DFT results

| crystal | symmetry | functional | result | experimental value |
|---|---|---|---|---|
| 1T-NiTe2 | P-3m1 | r2SCAN+rVV10 | ρ 7.697 g cm⁻³; mean nearest-neighbor separation 2.575 Å; a-axis lattice constant 3.849 Å; lattice parameter c 5.279 Å; minimum distance from Ni to any other atom 2.575 Å | density = 7.73 g/cm³ (melonite, calculated from X-ray cell), a = 3.85 Å (hP3) |
| tetragonal NbCoAl₅ | P4/mmm, tetragonal | r²SCAN | ρ 4.492 g cm⁻³; mean nearest-neighbor separation 2.515 Å; a-axis lattice constant 4.030 Å; lattice parameter c 6.526 Å; mean distance between the niobium site and the 12 closest atoms 2.829 Å | - |